Fe(110) in contact with Hf-ended SrHfO3(101) was studied in r²SCAN+rVV10 with HSE06 band edges, where its n-type SBH equals 2.48 eV. Within r²SCAN+rVV10 with HSE06 band edges, the cubic InAs(100)/orthorhombic BiInO3(110) heterojunction, fit 2 is found to have a valence band offset ΔEv (positive if lower in the substrate) of 2.04 eV and a conduction band offset ΔEc (positive if lower in the substrate) of -1.51 eV. a cubic MgAg(110)/ε-GaSe(0001) junction was studied in r²SCAN+rVV10, where its shortest distance across the interface equals 2.84 Å and its interfacial dipole energy equals 0.309 eV. Within r²SCAN+rVV10, Pnma YF3(010) on F-43m SiC(110) is found to have an interfacial work of separation of 1.54 J m-2, a shortest distance across the interface of 1.76 Å and an interfacial dipole energy of -1.44 eV. Within r²SCAN+rVV10, a hexagonal NbN(10-10)/hexagonal HfB2(11-20) junction, fit 3 is found to have an interfacial work of separation of 2.77 J m-2, a shortest distance across the interface of 1.55 Å and a work function of the film minus that of the substrate of 1.04 eV. Within r²SCAN+rVV10, a cubic ScPt(111)/TiSi2(001) (Fddd) junction is found to have an interfacial work of separation of 3.34 J m-2, a shortest distance across the interface of 2.33 Å and a work function of the film minus that of the substrate of 0.691 eV. a PdSi/Si(100) Schottky contact was studied in r2SCAN, where its interfacial energy σ equals 1.03 J m-2. Within r²SCAN+rVV10 with HSE06 band edges, α-Co2Si(101)/orthorhombic AgCuS(110) (remark: this method failed a lab check: a barrier's change between two metals on one substrate) is found to have an n-type SBH of 0.697 eV and a p-type SBH of 0.432 eV. Cc Cu2SiS3(010) on Pnma GeS(001) was studied in r²SCAN+rVV10 with HSE06 band edges, where its valence band offset ΔEv (positive if lower in the substrate) equals -0.688 eV and its conduction band offset ΔEc (positive if lower in the substrate) equals 0.130 eV. The (100) facet of CoNi (Pmma) was studied in r2SCAN, where its surface energy per unit area equals 2.28 J m-2. Within r²SCAN+rVV10, an orthorhombic VB(010)/cubic RuAl(100) junction, fit 2 is found to have an interfacial work of separation of 5.96 J m-2 and a shortest distance across the interface of 2.19 Å. Fm-3m BaF2(110) on I41/amd TiO2(101) was studied in r²SCAN+rVV10, where its interfacial work of separation equals 0.646 J m-2, its shortest distance across the interface equals 1.96 Å and its interfacial dipole energy equals -2.05 eV. Within r²SCAN+rVV10, a cubic LaPt2(110)/cubic AlAs(110) junction is found to have a shortest distance across the interface of 2.40 Å and an interfacial dipole energy of -1.11 eV. P3121 GeO2(10-10) on C2/c Nb2O5(100) was studied in r²SCAN+rVV10 with HSE06 band edges, where its valence band offset ΔEv (positive if lower in the substrate) equals -1.18 eV and its conduction band offset ΔEc (positive if lower in the substrate) equals 0.146 eV. C3W7 (P6_3) was studied in r2SCAN, where its net spin moment equals 0.00 μB/atom. Within r2SCAN, magnesium aluminium oxide spinel (Fd-3m) is found to have an energy released upon reaction with solid Ni of 0.00 eV per Ni atom and a weight gain in the first step of nickel uptake of 0.0 %.